Calculated properties

Crystal, System, Theory, Remark, Result
clean Al(111), "C atom (bonded to 3 H and C) of intact adsorbed EtSH, at a coverage of 0.91/nm²", r²SCAN on r²SCAN+rVV10 geometries, -, ground-state q_Bader(C) 0.04 e
clean m-HfO2(-111), "C atom (bonded to 3 H and Si; one of 2 alike) of intact adsorbed SiMe2(NMe2)2, at a coverage of 0.76/nm²", r²SCAN on r²SCAN+rVV10 geometries, "at best metastable, as a reacted form is lower", ground-state q_Bader(C) -0.81 e; atoms-in-molecules (AIM) charge on C with the core vacancy present and its charge counted -1.45 e; adsorbate's uptake of Bader electrons in response to core ionisation (overstates the charge transfer) 0.11; initial-state C 1s CLS range over like atoms (max − min) 0.35 eV
clean TiN(100), "C atom (bonded to 2 H, C and Ga, and to Ti of the surface; one of 2 alike) of intact adsorbed GaEt3, at a coverage of 0.86/nm²", r²SCAN on r²SCAN+rVV10 geometries, the hole is probably overscreened in this small cell, atoms-in-molecules (AIM) charge on C with the core vacancy present and its charge counted -1.17 e; adsorbate's uptake of Bader electrons in response to core ionisation (overstates the charge transfer) 0.39
a-SiO2 (4.1 OH/nm²), "C atom (in C4H11O3Si; bonded to 3 H and C; one of 2 alike) of the adsorbed product of the step O-Si(OEt)3* + H2O → O-Si(OH)(OEt)2* + EtOH (earlier: Si(OEt)4 binds at O-H and loses OEt as EtOH), at a coverage of 0.69/nm²", r²SCAN on r²SCAN+rVV10 geometries, "one small patch, and a learned potential made the glass; the surface is metastable, as it has a lower form; the product may have lower forms", ground-state q_Bader(C) 0.06 e; atoms-in-molecules (AIM) charge on C with the core vacancy present and its charge counted -1.12 e; adsorbate's uptake of Bader electrons in response to core ionisation (overstates the charge transfer) 0.04